r2SCAN predicts that Hf6MnSn2 [P-62m] has a mean-field critical temperature of 525 K, a paramagnetic Curie–Weiss temperature of 525 K and an energy span of the magnon dispersion of 215 meV.